First-principles data

GGA-PBEsol run on Pd6S [P-31c], neutral Pd-on-S antisite, 42-atom cell finished: density of states within about 0.4 eV of the Fermi energy = 0.800 states/eV per atom
HSE12 run on Zr6AuGa [Pm-3], Si(Ga), 1 in 4 finished: density of states within about 0.4 eV of the Fermi energy = 0.611 states/eV per atom
WC run on Sc2Ge [P4/nmm], Bi(Ge), 1 in 8 finished: density of states within about 0.4 eV of the Fermi energy = 0.909 states/eV per atom
r2SCAN meta-GGA run on InCr4CoSe8 [F-43m] finished: density of states within about 0.4 eV of the Fermi energy = 0.285 states/eV per atom, near-EF spin polarization = 88.79 %, largest atomic spin magnetic moment = 3.164 μ_B
r2SCAN meta-GGA run on LaZrTe3 [C2/m], Ti(Zr), 1 in 6 finished: density of states within about 0.4 eV of the Fermi energy = 0.355 states/eV per atom, near-EF spin polarization = 12.66 %, total spin moment per cell = 0.774 μ_B, largest atomic spin magnetic moment = 1.281 μ_B
r2SCAN meta-GGA run on BaFe4Sb12 [Im-3] finished: density of states within about 0.4 eV of the Fermi energy = 0.421 states/eV per atom, near-EF spin polarization = -86.97 %, largest atomic spin magnetic moment = 0.836 μ_B
DFT-LDA run on Cu3Au-type NbIr3 finished: density of states within about 0.4 eV of the Fermi energy = 0.456 states/eV per atom
r2SCAN+rVV10 run on Co2AuS4 [I41/amd], Mn substituting for Au, 1 in 4 finished: density of states within about 0.4 eV of the Fermi energy = 0.365 states/eV per atom, near-EF spin polarization = 13.51 %, total spin moment per cell = 3.993 μ_B, largest atomic spin magnetic moment = 3.909 μ_B
rMS-RPBEl run on MgLa2N2 [I4/mmm], Mn substituting for Mg, 1 in 5 finished: density of states within about 0.4 eV of the Fermi energy = 0.351 states/eV per atom, near-EF spin polarization = -6.52 %, total spin moment per cell = 3.409 μ_B, largest atomic spin magnetic moment = 3.554 μ_B
r2SCAN meta-GGA run on YPdAl5 [P4/mmm], Zn(Pd), 1 in 4 finished: density of states within about 0.4 eV of the Fermi energy = 0.292 states/eV per atom
rev-vdW-DF2 run on ZrTaSi [P4/nmm], neutral V(Zr), 24-atom cell finished: density of states within about 0.4 eV of the Fermi energy = 0.598 states/eV per atom
PBEsol+D3(BJ) run on Cu3SbSe4 [Pmn21] finished: density of states within about 0.4 eV of the Fermi energy = 0.405 states/eV per atom
v2-sregTM run on TaIrAl [P-62m], Mn(Ir) (next to 6 Al, 2 Ir and 3 Ta), 1 in 9 finished: density of states within about 0.4 eV of the Fermi energy = 0.400 states/eV per atom
MS1 run on VRuCoSi3 [R3m] finished: density of states within about 0.4 eV of the Fermi energy = 0.551 states/eV per atom
r2SCAN meta-GGA run on Ba2SrTaO6 [P21/c], K(Sr), 1 in 4 finished: density of states within about 0.4 eV of the Fermi energy = 1.045 states/eV per atom
HISS run on Hf2CrIn [P4/mmm] finished: density of states within about 0.4 eV of the Fermi energy = 0.331 states/eV per atom
DFT-LDA run on IrIn8O8 [I4/mmm], neutral C(i), 34-atom cell finished: density of states within about 0.4 eV of the Fermi energy = 0.018 states/eV per atom, total spin moment per cell = 0.000 μ_B, largest atomic spin magnetic moment = 0.000 μ_B
r2SCAN meta-GGA run on SrCaPd4In2 [P-6m2], neutral V(In), 32-atom cell finished: density of states within about 0.4 eV of the Fermi energy = 0.417 states/eV per atom
OFR2 run on Y2HfIr3 [P4/mmm], neutral V(Ir) (12-fold site), 24-atom cell finished: density of states within about 0.4 eV of the Fermi energy = 0.565 states/eV per atom
HSE06 hybrid DFT run on TiTaWAl [F-43m], Sc(Ti), 1 in 8 finished: density of states within about 0.4 eV of the Fermi energy = 0.287 states/eV per atom
GAM run on A15 Mo3Pt finished: density of states within about 0.4 eV of the Fermi energy = 1.021 states/eV per atom, Hill-averaged shear modulus GH = 117.7 GPa, E_Hill = 305.9 GPa, c11 = 517.6 GPa, c12 = 122.0 GPa, c44 = 82.04 GPa
HSE06 hybrid DFT run on Sr2Ir4SnSb3 [P-4m2] finished: density of states within about 0.4 eV of the Fermi energy = 0.393 states/eV per atom
r2SCAN meta-GGA run on MoP2 [Cmc21], Zr(Mo), 1 in 12 finished: density of states within about 0.4 eV of the Fermi energy = 0.203 states/eV per atom
r2SCAN meta-GGA run on MgNiIn5 [P4/mmm], neutral Mg vacancy, 28-atom cell finished: density of states within about 0.4 eV of the Fermi energy = 0.409 states/eV per atom
r2SCAN+SOC run on La2Pt2Pd4B [I4/mmm] finished: density of states within about 0.4 eV of the Fermi energy = 0.330 states/eV per atom
HSE06 hybrid DFT run on Mg3Cu8Zn [Cm], neutral Zn(Cu) (site 2 of 6), 36-atom cell finished: density of states within about 0.4 eV of the Fermi energy = 0.300 states/eV per atom
GGA-PBEsol run on MoWNi4Si6 [Pm] finished: density of states within about 0.4 eV of the Fermi energy = 0.254 states/eV per atom, mixing energy relative to MoNi2Si3 and WNi2Si3 in the Pmc21 structure = -0.147 meV atom⁻¹
r2SCAN meta-GGA run on VRu2Ga [Fm-3m], neutral vanadium antisite on the gallium site, 32-atom cell finished: density of states within about 0.4 eV of the Fermi energy = 0.529 states/eV per atom
HSE06 hybrid DFT run on Mg3IrCu2 [P-3m1], neutral V(Ir), 48-atom cell finished: density of states within about 0.4 eV of the Fermi energy = 0.262 states/eV per atom
HSE06 hybrid DFT run on Ba2CuTeO6 [I4/mmm], neutral O vacancy (5-fold site), 30-atom cell finished: density of states within about 0.4 eV of the Fermi energy = 0.056 states/eV per atom, near-EF spin polarization = -36.83 %, total spin moment per cell = 2.157 μ_B, largest atomic spin magnetic moment = 0.690 μ_B
r2SCAN meta-GGA run on TiAuZnGa [Pmmm], Ag(Zn), 1 in 8 finished: density of states within about 0.4 eV of the Fermi energy = 0.587 states/eV per atom
SOGGA11 run on Ti3Ni4 [R-3] finished: density of states within about 0.4 eV of the Fermi energy = 0.891 states/eV per atom